SiO<sub>2</sub>(101) (α-cristobalite, single SiOH: 4.9 nm⁻²), O atom (in C6H18N3O3Sn; bonded to O and C; accepting an H bond from O) of the adsorbed product of the step O-Sn(NMe2)3* + O3 → O-Sn(NMe2)2(NMeCH2-OOOH)* (earlier: Sn(NMe2)4 binds at O-H and loses NMe2 as HNMe2), 0.61 nm⁻² coverage | r²SCAN ΔSCF on r²SCAN+rVV10 geometries (remark: not checked against measurements; the product may have lower forms) | initial-state part of the O 1s shift (relative to O bonded to O in gaseous O3): -0.53 eV
N on O's site in amorphous InGaZnO4, at an O site originally bonded to Ga at 1.89 Å, Ga at 1.89 Å, In at 2.20 Å | r2SCAN meta-GGA (remark: a learned potential made the glass; not checked against measurements, and a related check on crystals missed; a single hole may be bound too weakly; one site in one model) | transition level below conduction band (+1/0): 0.50 eV | transition level below conduction band (0/-1): 0.30 eV | transition level above valence band (+1/0): 0.79 eV | transition level above valence band (0/-1): 0.99 eV